DFT results

Hf3Mo2WN6 (P3) by MACE-MPA-0 (machine-learned potential) => VRH shear modulus G 42.57 GPa, E_Hill 120.6 GPa, Γ-point frequency of the computational cell's topmost phonon branch 511.1 1/cm, enthalpy of mixing ΔH_mix from the P-6 end members HfWN₂ and HfMoN₂ 2.853 meV per atom, VRH Poisson's ratio 0.416
Ga₃InCdMgO₈ (R3m, No. 160) by SevenNet-l3i5 (machine-learned potential) => bulk modulus K 150 GPa
wurtzite InN (P63mc), Si substituting for In, 1 in 18 by DFT-LDA => lattice parameter along the a axis 3.472 Å, lattice constant c 5.631 Å, mean distance between the dopant and its 4 nearest neighbours 1.790 Å, ΔV_atom/V_atom -2.389 %
corundum-type In2O3 (R-3c), (0001) surface, 4.9 Å film by PBE0@PBE => ionization potential 7.20 eV; vs expt.: In2O3 (Ia-3): ionisation energy = 8.15 eV
HfTi₃CN₃ (R3m, No. 160), neutral N monovacancy (site 3 of 3), (0001) biaxial strain ε = +4.5%, 32-atom cell, relative to the pure elements by PET-OMat-S (machine-learned potential) => formation enthalpy 3.26 eV
NiCo₄La (Cmmm, No. 65) by MACE-MPA-0 (machine-learned potential) => VRH shear modulus G 45.39 GPa, E_Hill 121.6 GPa, Γ-point frequency of the computational cell's topmost phonon branch 253.5 1/cm, VRH Poisson's ratio 0.340, polycrystalline longitudinal sound velocity 4.766 km/s, polycrystalline transverse sound velocity 2.349 km/s
CoMnF₄ (Cmm2, No. 35) by HSEsol => theoretical energy of the lowest unoccupied state relative to the highest occupied state 4.713 eV, largest local magnetic moment (spin contribution) 4.638 μB
Al₃PSb₂ (I-4m2, No. 119), Ge at the P position, sublattice concentration 1/5 by PBE+D3 (remark: doubtful: it includes the strain energy of another functional's geometry) => substitution energy E_sub 1.55 eV
In₂CuAu (10-10) surface (P-3m1, No. 164), 3.6 Å thick layer by DFT (PBEsol) => specific surface energy 0.81 J m-2
TiSTe (P3m1, No. 156), 2D form, number of layers: 2 by rVV10 => mean distance to the closest neighbouring atom 2.559 Å, thickness t measured between outermost atomic centres 9.462 Å, avg. interlayer spacing 6.335 Å
A15 SnZr₃ by DFT (PBEsol) => density of states within about 0.4 eV of the Fermi energy 1.279 states/eV per atom
ZrTi3NbN5 (I4mm), S substituting for N (next to 1 Nb and 5 Ti), 20% S by DFT (PBEsol) => density of states within about 0.4 eV of the Fermi energy 0.407 states/eV per atom